NMe3 adsorbed on bare CoSi2(111), ending in a Si-Co-Si trilayer, coverage 0.91 per nm², intact
functional: r2SCAN+rVV10
remark: not checked against measurements
adsorption energy (negative if bound): -1.45 eV

gas-phase dissociative ionization e⁻ + MoCl4(PMe3) → MoCl4⁺ + PMe3 + 2 e⁻
functional: r2SCAN-D4//ωB97X-D3(BJ)
remark: not checked against measurements
thermochemical threshold energy at 0 K: 10.00 eV

bare Mo(110) surface, MoOCl4 adsorbed on a full inhibitor layer of acetic acid (bound by AcOH → C2H3O* + O* + ½ H2; 3.9 per nm²), less one molecule per cell,, 1.54 nm² cell, gas at 10 Pa
functional: transition-state theory on optB88-vdW//r2SCAN+rVV10
remark: not checked against measurements; with estimated vibrations
log10 of the equilibrium fractional coverage by the intact molecule, ignoring reactions (400 °C): 0.0

bare TiN(100) surface, surface N atom (bonded to 5 Ti, and to Si of the adsorbate; 0.2 Å above the adsorbate-free surface's top heavy atom) beside reacted SiMe3Cl (split into C3H9Si (on N and Ti) and Cl (on Ti)), coverage 0.86 per nm²
functional: PBEsol ΔSCF on r2SCAN+rVV10 geometries
remark: its lab check passed, but had no case like this; other products may be lower
core-level N 1s binding energy (from the Fermi level, calibrated to one measured line): 397.72 eV
core-level N 1s binding-energy shift (relative to the substrate's own line): 0.28 eV

RhSi [P2₁3, cubic], unsupported 0.81-nm-thick nanosheet with (111) faces, made, 12 atomic layers, unlike faces with the top one Rh-terminated and cut 0.81 Å above the next Si layer
functional: RPBE on rescaled r2SCAN geometries
density of states at the Fermi level: 0.720 states/(eV atom)

the gas-phase dissociative ionization e⁻ + S(OMe)2 → S(OMe)⁺ + OCH3 + 2 e⁻
functional: r2SCAN-D4//ωB97X-D3(BJ)
remark: not checked against measurements
thermochemical threshold energy at 0 K: 11.28 eV

HCHO on the Si-terminated (101̄2) surface of TaSi₂
functional: rev-vdW-DF2
remark: this method missed its lab check; the surface itself rearranges
adsorption energy (negative if bound): -1.97 eV
formation energy (against CH4(g), H2O(g) and H2(g)): 0.37 eV

*SiIOH → *SiOH + *I on t-WSi₂(112) (tetragonal phase, Si-terminated)
functional: optB88-vdW//rev-vdW-DF2
remark: not checked against measurements
reaction energy (each species adsorbed separately): -0.11 eV

bare rutile SnO2(110), Cl atom (in Cl3Hf; bonded to Hf) of the adsorbed product of the step HfCl4 → HfCl3* + Cl*, coverage 0.78 per nm²
functional: r2SCAN+rVV10
remark: the product may have lower forms
bond length Cl-Hf: 2.30 Å
height above the adsorbate-free surface's top heavy atom: 3.2 Å

gas-phase ion-pair formation e⁻ + HfH(NMe2) → HfH⁺ + NMe2⁻ + e⁻
functional: B2GP-PLYP-D3(BJ)//ωB97X-D3(BJ)
remark: not checked against measurements; the spin-orbit correction may lower a closed shell slightly too much
thermochemical threshold energy at 0 K: 10.51 eV

CHC adlayer/TiSi(210) (Si-terminated, b < c < a), 0.97 nm² cell
functional: rev-vdW-DF2
remark: not checked against measurements; the surface itself rearranges; at best metastable in rev-vdW-DF2
mean formation energy per adsorbate (10.3 per nm², against CH4(g) and H2(g)): 3.64 eV

bare W(110) surface, reaction FC6H4NH2 → C6H5FN* + H* (by C-H scission), 1.13 nm² cell, gas at 10 Pa
functional: transition-state theory on rev-vdW-DF2//r2SCAN+rVV10
remark: this method missed its lab check on sticking probabilities; assumes that the H is carried off; with estimated vibrations
log10 of the net rate per site in s⁻¹, ignoring competing reactions (150 °C): 4.2
log10 of the net rate per site in s⁻¹, ignoring competing reactions (250 °C): 4.3
log10 of the net rate per site in s⁻¹, ignoring competing reactions (350 °C): 4.3
log10 of the net rate per site in s⁻¹, ignoring competing reactions (450 °C): 4.3

antimony-doped wurtzite AlN (8.33% of cation sites), stress-free, one quasi-random Al44Sb4N48 cell, single domain
functional: DFT-HSE06
remark: not checked against measurements
elastic constant C11: 354 GPa
elastic constant C12: 138 GPa
elastic constant C13: 100 GPa
elastic constant C33: 348 GPa
elastic constant C44: 94 GPa

bare Rh(111), ordered monolayer of the thiol C4H10S (R-SH → RS* + ½ H2, R = butyl), 5.36 molecules per nm², 1 per cell
functional: optB88-vdW on rev-vdW-DF2 geometries
remark: not checked against measurements; noisy by about 0.05 eV
work function of the uncoated surface: 5.46 eV

SiF₃–OSi(OH)₃ + H2O (aqueous Si–O cleavage assisted by H₃PO₄, SiO₂ cluster model), 3 further explicit waters, etchant at 1 mol/L, an alternative to the lowest path found, associative path
functional: LC-ωPBE-D3(BJ)/SMD//B3LYP-D4
remark: this method missed its lab check; rough, as a constrained structure stands in for a saddle
Gibbs energy barrier at 25 °C (largest rise from the reactants or any minimum reached first): 46.7 kJ/mol

monoclinic Ga₂O₃, Ga vacancy, octahedral Ga site, charge -3, no free-carrier scattering, 1e20 defects/cm³
functional: PBEsol (partly with r2SCAN force constants) + T-matrix and Boltzmann transport
remark: the same calculation in r2SCAN missed its lab check on dopants that give free carriers; the defect's scattering is probably a little low; a lower structure may have been missed; this charge state may not be the stable one
mean phonon-defect scattering rate (1.5 THz): 7.9 ns⁻¹
mean phonon-defect scattering rate (2 THz): 32 ns⁻¹
mean phonon-defect scattering rate (3 THz): 130 ns⁻¹
mean phonon-defect scattering rate (4 THz): 130 ns⁻¹
mean phonon-defect scattering rate (6 THz): 160 ns⁻¹

NiSi₂ [Fm3̄m, cubic], P randomly substituted for Si, 2.9 per 100 lattice sites, or 4% of the Si sites
functional: LDA on PBEsol geometries
density of states at the Fermi level: 0.32 states/(eV atom)

diamond cubic Si [Fd3̄m, cubic], complex formed by In at a substitutional site and In at a substitutional site, charge 0, atom: Si with 3 Si at 2.33 to 2.36 Å and 1 In at 2.49 Å, 2.5 Å from the defect
functional: PBEsol ΔSCF on r2SCAN geometries
remark: such values missed their lab check; one k-point can split like atoms by about 0.3 eV; the frozen core may make Si's shifts 10 to 20% too large
core-level Si 2p binding-energy shift (relative to the perfect crystal): -0.33 eV

gas-phase dissociation TaCl4(NEtMe) → TaCl4 + NEtMe
functional: ωB97M-V//ωB97X-D3(BJ)
remark: not checked against measurements
bond dissociation energy at 0 K: 3.17 eV

CH₃CH(CH₂)OH(a) → CH₃C(CH₂)OH(a) + H(a) on the Co(0001) facet
functional: harmonic transition-state theory on optB88-vdW//rev-vdW-DF2
remark: the same calculation in rev-vdW-DF2 missed its lab check on barriers
log10 of the forward rate constant in s⁻¹ (200 °C): 10.6
log10 of the forward rate constant in s⁻¹ (300 °C): 10.9
log10 of the forward rate constant in s⁻¹ (400 °C): 11.2
log10 of the backward rate constant in s⁻¹ (300 °C, per site at unit coverages): 7.2

Pd₅HgAs [P4/mmm, tetragonal], r2SCAN structure
functional: PBEsol + Boltzmann transport with a constant mean free path
remark: the same calculation in r2SCAN missed its lab check
apparent carrier density from the size of the mean Hall coefficient at 295 K: 4.54 ×10²² cm⁻³
Hall mobility at 295 K per nm of mean free path: 1.01 cm²/(V s)

amorphous mixed oxide of indium, gallium and zinc in the atomic proportions 1:2:1, O atom (neighbours Ga at 1.94 Å (which has 5 O), Zn at 2.02 Å (4 O), Ga at 2.03 Å (4 O), In at 2.31 Å (4 O); 1.83 Å from the defect) at an O vacancy holding one H (charge 0; as H on metal; the missing O was bonded to 1 In and 2 Ga; nearest metals In at 1.5 Å, Ga at 1.8 Å, Zn at 2.3 Å, Ga at 2.8 Å and Zn at 3.7 Å)
functional: LAK on r2SCAN geometries
remark: a learned potential made the glass; this form is never the stable one in HSE06
net s spin on the atom (in its PAW sphere): 0.005 electrons
net p spin on the atom (in its PAW sphere): 0.070 electrons

gas-phase reaction RhCp(CO)(thf) → RhCp(thf) + CO, thf: tetrahydrofuran
functional: ωB97M-V//PBE0-D3(BJ)
remark: not checked against measurements; unsure, as CCSD(T) disagrees
bond dissociation enthalpy at 298 K: 187.0 kJ/mol
Gibbs energy of reaction at 298 K and 1 bar: 137 kJ/mol
Gibbs energy of reaction at 500 K and 1 bar: 102 kJ/mol
Gibbs energy of reaction at 700 K and 1 bar: 68 kJ/mol

hydroxylated monoclinic ZrO2(-111), with 4.5 bridging OH per nm², reaction O-H* + MoO2Cl2 → O-MoO2Cl* + HCl at a full inhibitor layer of ethanol (bound by EtOH + OH* → C2H5O* + H2O; 4.5 per nm²), less one molecule per cell,, 1.33 nm² cell, gas at 10 Pa
functional: transition-state theory on HSE06-D3(BJ)//r2SCAN+rVV10
remark: not checked against measurements; a higher saddle may lie on the way; an unconfirmed saddle; with estimated vibrations
Arrhenius activation energy of the reaction from the adsorbed state (400 °C): 0.44 eV
log10 of the rate constant of the reaction from the adsorbed state in s⁻¹ (400 °C): 10.0
log10 of the reaction probability per collision (400 °C): 0.0